First-principles data

compound  case  functional  result
gaseous [GaF3]2  name: gallium trifluoride dimer  ωB97M-V//ωB97X-D3(BJ)  F 2p weight in the hole orbital created by vertical ionization 99 %; rms radius of the orbital vacated by ionization without geometry relaxation 2.8 Å
gaseous CHF2CHF2  name: 1,1,2,2-tetrafluoroethane  ωB97M-V//ωB97X-D3(BJ)  F 2p weight in the hole orbital created by vertical ionization 53 %; C 2p weight in the hole orbital created by vertical ionization 27 %; H 1s weight in the hole orbital created by vertical ionization 15 %; rms radius of the orbital vacated by ionization without geometry relaxation 1.6 Å
gaseous AlF3(NCMe)  name: (acetonitrile)trifluoroaluminium  ωB97M-V//ωB97X-D3(BJ)  F 2p weight in the hole orbital created by vertical ionization 100 %; rms radius of the orbital vacated by ionization without geometry relaxation 1.8 Å